{"compound": "TaTe8Ti3", "space_group": "R-3m", "method": "r2SCAN+rVV10", "color coordinate L*": 62, "color coordinate a*": -5, "CIELAB b* (+ yellow, − blue)": -2, "colour coordinate C* (CIELAB)": 6}
{"compound": "Mg2Rh2Zn", "space_group": "P4/mbm", "method": "r²SCAN", "color coordinate L*": 79, "color coordinate a*": 2, "CIELAB b* (+ yellow, − blue)": 7, "colour coordinate C* (CIELAB)": 7}
{"compound": "BaGa2NiZn", "space_group": "P4/mmm", "method": "r²SCAN", "color coordinate L*": 82, "color coordinate a*": -1, "CIELAB b* (+ yellow, − blue)": 3, "colour coordinate C* (CIELAB)": 3}
{"compound": "In3MgSr2", "space_group": "Fmmm", "method": "r²SCAN", "color coordinate L*": 80, "color coordinate a*": 2, "CIELAB b* (+ yellow, − blue)": 4, "colour coordinate C* (CIELAB)": 5}
{"compound": "Ag8Ga2Sn", "space_group": "Imm2", "method": "r²SCAN", "color coordinate L*": 81, "color coordinate a*": 7, "CIELAB b* (+ yellow, − blue)": -7, "colour coordinate C* (CIELAB)": 10}
{"compound": "ZrTaAlC", "space_group": "P-6m2", "method": "r²SCAN", "color coordinate L*": 74, "color coordinate a*": -2, "CIELAB b* (+ yellow, − blue)": 0.00, "colour coordinate C* (CIELAB)": 2}
{"compound": "La3Ni2", "space_group": "R-3c", "method": "r²SCAN", "color coordinate L*": 80, "color coordinate a*": 1, "CIELAB b* (+ yellow, − blue)": 0.00, "colour coordinate C* (CIELAB)": 1}
{"compound": "Mg3Pt2Sn", "space_group": "Pmc21", "method": "r²SCAN", "color coordinate L*": 87, "color coordinate a*": 0.00, "CIELAB b* (+ yellow, − blue)": 8, "colour coordinate C* (CIELAB)": 8}
{"compound": "Ga6Mg5Zn", "space_group": "Immm", "method": "r²SCAN", "color coordinate L*": 91, "color coordinate a*": 0.00, "CIELAB b* (+ yellow, − blue)": 0.00, "colour coordinate C* (CIELAB)": 0.00}
{"compound": "AuCu6Zn5", "space_group": "Immm", "method": "r²SCAN", "color coordinate L*": 90, "color coordinate a*": 6, "CIELAB b* (+ yellow, − blue)": 28, "colour coordinate C* (CIELAB)": 29}
{"compound": "Mg3NbPt4", "space_group": "P4/mmm", "method": "r²SCAN", "color coordinate L*": 83, "color coordinate a*": -1, "CIELAB b* (+ yellow, − blue)": 5, "colour coordinate C* (CIELAB)": 5}
{"compound": "AsIn2Sr", "space_group": "Amm2", "method": "r2SCAN+rVV10", "color coordinate L*": 77, "color coordinate a*": 0.00, "CIELAB b* (+ yellow, − blue)": -3, "colour coordinate C* (CIELAB)": 3}
{"compound": "Ag2C2O6Rb", "space_group": "P-1", "method": "r²SCAN", "color coordinate L*": 28, "color coordinate a*": 4, "CIELAB b* (+ yellow, − blue)": 0.00, "colour coordinate C* (CIELAB)": 4}
{"compound": "Y2GaAs", "space_group": "Cmcm", "method": "r²SCAN", "color coordinate L*": 69, "color coordinate a*": 0.00, "CIELAB b* (+ yellow, − blue)": -1, "colour coordinate C* (CIELAB)": 1}
{"compound": "ScIr3B3", "space_group": "P63/m", "method": "r²SCAN", "color coordinate L*": 75, "color coordinate a*": -1, "CIELAB b* (+ yellow, − blue)": -4, "colour coordinate C* (CIELAB)": 4}
{"compound": "B2CGdNi2", "space_group": "I4/mmm", "method": "r²SCAN", "color coordinate L*": 76, "color coordinate a*": 0.00, "CIELAB b* (+ yellow, − blue)": 1, "colour coordinate C* (CIELAB)": 1}
{"compound": "Ir3ScZr2", "space_group": "P4/mmm", "method": "r²SCAN", "color coordinate L*": 72, "color coordinate a*": 13, "CIELAB b* (+ yellow, − blue)": 5, "colour coordinate C* (CIELAB)": 13}
{"compound": "NiPtSi2", "space_group": "P4mm", "method": "r²SCAN", "color coordinate L*": 77, "color coordinate a*": -2, "CIELAB b* (+ yellow, − blue)": 1, "colour coordinate C* (CIELAB)": 2}
{"compound": "Bi3Sr", "space_group": "Immm", "method": "r2SCAN+rVV10", "color coordinate L*": 85, "color coordinate a*": 0.00, "CIELAB b* (+ yellow, − blue)": 5, "colour coordinate C* (CIELAB)": 5}
{"compound": "Ir3NiSi2", "space_group": "P-4m2", "method": "r²SCAN", "color coordinate L*": 82, "color coordinate a*": -1, "CIELAB b* (+ yellow, − blue)": 11, "colour coordinate C* (CIELAB)": 11}
{"compound": "CuPd2S4", "space_group": "Cmmm", "method": "r²SCAN", "color coordinate L*": 81, "color coordinate a*": 0.00, "CIELAB b* (+ yellow, − blue)": 6, "colour coordinate C* (CIELAB)": 6}
{"compound": "tetradymite-type Hf2PTe2", "space_group": "R-3m", "method": "r2SCAN+rVV10", "color coordinate L*": 66, "color coordinate a*": -2, "CIELAB b* (+ yellow, − blue)": -6, "colour coordinate C* (CIELAB)": 6}
{"compound": "FeMoNb2", "space_group": "P4/mmm", "method": "r²SCAN", "color coordinate L*": 81, "color coordinate a*": -1, "CIELAB b* (+ yellow, − blue)": 0.00, "colour coordinate C* (CIELAB)": 1}
{"compound": "CaAu6Si2", "space_group": "P4/mmm", "method": "r²SCAN", "color coordinate L*": 81, "color coordinate a*": 2, "CIELAB b* (+ yellow, − blue)": 6, "colour coordinate C* (CIELAB)": 7}